{"formula": "tetragonal ordered Nb0.75Ta0.25Mo", "sg": "P4/mmm, #123", "xc": "MACE-MPA-0 (machine-learned potential)", "lowest optical phonon at the zone centre (negative if imaginary) [cm⁻¹]": 53.06}
{"formula": "CsZnIrCl6", "sg": "P312", "xc": "SevenNet-l3i5+D3(BJ) (machine-learned potential)", "bulk modulus [GPa]": 24}
{"formula": "rhombohedral Ni3 Pd3 Pt2", "sg": "R3m, #160", "xc": "EAM (force field)", "volume [Å³ per atom]": 13.4}
{"formula": "trigonal Ni1 Rh5", "sg": "P-3m1, #164", "xc": "HSE06", "volume [Å³ per atom]": 13.3}
{"formula": "tetragonal Ag1 Au1 S4 Si1 Zn1", "sg": "I-4, #82", "case": "biaxial ε∥ = +1%, (001) plane", "xc": "optB88-vdW", "hole mass (harmonic mean over directions) [m_e]": 0.994}
{"formula": "tetragonal Cr1 Li2 O4 Sr1", "sg": "I-42m, #121", "xc": "PBEsol", "volume [Å³ per atom]": 11.5}
{"formula": "Nb10Ga7", "sg": "P-31m", "xc": "r2SCAN", "density of states within about 0.4 eV of the Fermi level [states/eV per atom]": 0.475, "shear modulus (Hill average) [GPa]": 95.27, "Young's modulus (Hill average) [GPa]": 240.9, "elastic constant C11 [GPa]": 317.6, "elastic constant C12 [GPa]": 112.8, "elastic constant C13 [GPa]": 91.14}
{"formula": "tetragonal Ag2 Ni1 Sn1", "sg": "P4/nmm, #129", "xc": "PET-OMat-S (machine-learned potential)", "formation energy [eV per atom]": -0.03}
{"formula": "monoclinic Al5 Rh2 Ti1", "sg": "Cm, #8", "case": "uniaxial strain ε = +0.8% along [001]", "xc": "HSE06", "density of states within about 0.2 eV of the Fermi level [states/eV per atom]": 0.370}
{"formula": "trigonal As2 O8 Pb1 Ti1", "sg": "P-3, #147", "case": "using the BaTiAs2O8 cell parameters", "xc": "optB86b-vdW", "theoretical smallest direct gap [eV]": 2.712}
{"formula": "rhombohedral Hg1 Se7 Zn6", "sg": "R3m, #160", "xc": "r2SCAN", "elastic Debye temperature [K]": 249.0}
{"formula": "tetragonal Au1 Na1 O4 Sr2", "sg": "P4/mmm, #123", "xc": "HSE06", "density [g/cm³]": 6.429, "mean distance to the nearest neighbour [Å]": 2.194, "lattice constant a [Å]": 5.911, "lattice constant c [Å]": 3.395, "mean distance from the Na site to its 2 nearest neighbours [Å]": 2.183}
{"formula": "hexagonal CmCl3", "sg": "P6_3/m, #176", "case": "under +3.6% shear between [11-20] and [1-100]", "xc": "PBEsol+U", "theoretical band gap [eV]": 4.11}
{"formula": "C2Cl16Si6", "sg": "P-1", "case": "at 1.5 GPa", "xc": "r²SCAN+D3(BJ)", "lowest optical phonon at the zone centre (negative if imaginary) [cm⁻¹]": 35.56}
{"formula": "tetragonal Li2 Lu1 S4 Y1", "sg": "I-4m2, #119", "xc": "SCAN", "volume [Å³ per atom]": 19.9}
{"formula": "Hf4NiPd7Sn4", "sg": "P-43m", "xc": "r²SCAN+rVV10", "volume [Å³ per atom]": 17.2}
{"formula": "tetragonal Os4 Pd5", "sg": "I4/mmm, #139", "xc": "AM05", "density of states within about 0.2 eV of the Fermi level [states/eV per atom]": 1.115}
{"formula": "Ta2Ru2SiGe", "sg": "Pm", "xc": "r2SCAN", "remark": "doubtful: the result may have an error that comes from the set-up or the analysis", "mean distance from the Ru site to its first shell of neighbours [Å]": 2.758}
{"formula": "trigonal Hf1 Pt2 S3 Se3", "sg": "P3m1, #156", "xc": "r²SCAN+D3(BJ)", "volume [Å³ per atom]": 21.0}
{"formula": "tetragonal Al4 Ga1 N2 P3", "sg": "I-4m2, #119", "xc": "PBEsol", "volume [Å³ per atom]": 15.7}
{"formula": "monoclinic erbium orthotantalate", "sg": "P2/c, #13", "case": "using the ScTaO4 cell parameters", "xc": "HSE06", "magnetic moment [μB per atom]": 0.50}
{"formula": "rhombohedral Al2 C1 Ga1", "sg": "R-3m, #166", "xc": "vdW-DF3-opt2", "theoretical band gap [eV]": 0.00}
{"formula": "trigonal F6 In1 Ni1 Tl1", "sg": "P312, #149", "xc": "r2SCAN", "volume [Å³ per atom]": 17.2}
{"formula": "orthorhombic Bi1 K1 Mg2 Rb1 Sb1", "sg": "Amm2, #38", "xc": "HSE06", "remark": "doubtful: it includes the strain energy of another functional's geometry", "energy relative to the Imm2 order [meV/atom]": 0.177}
{"formula": "SmCo3B2", "sg": "P6/mmm", "case": "-3.6% uniaxial strain along [0001], other dimensions held", "xc": "PET-OMat-S (machine-learned potential)", "energy relative to the unstrained cell [meV/atom]": 12.18, "uniaxial stress, positive in tension [GPa]": -10.19}
{"formula": "tetrabasic lead sulfate (Pb5SO8)", "case": "biaxial ε∥ = +2%, (001) plane", "xc": "PBEsol", "energy relative to the unstrained cell [meV/atom]": 2.238, "mean in-plane stress, positive in tension [GPa]": 0.946}
{"formula": "Pb2SrCaTe4", "sg": "P2/m", "xc": "HSE06", "theoretical band gap [eV]": 2.07}
{"formula": "Ti5Al", "sg": "P-62m", "xc": "revTPSS", "volume [Å³ per atom]": 16.5}
{"formula": "orthorhombic As1 Au1 Cs2", "sg": "Cmcm, #63", "xc": "DD-RSH-CAM", "theoretical smallest direct gap [eV]": 1.834}
{"formula": "FeRhPtNi", "sg": "Pmmm", "xc": "PBEsol+DMFT", "largest lasting moment of a d shell in the paramagnet [μB]": 2.644, "largest instantaneous moment of a d shell [μB]": 2.864}
{"formula": "ZrRhAs", "sg": "P4/nmm", "xc": "PET-OMat-S (machine-learned potential)", "elastic constant C11 [GPa]": 109.8, "elastic constant C12 [GPa]": 148.9, "elastic constant C13 [GPa]": 80.05, "elastic constant C33 [GPa]": 175.3, "elastic constant C44 [GPa]": 16.53}
{"formula": "rhombohedral Be1 Hg1 S2", "sg": "R3m, #160", "xc": "PBEsol", "elastic Debye temperature [K]": 274.4}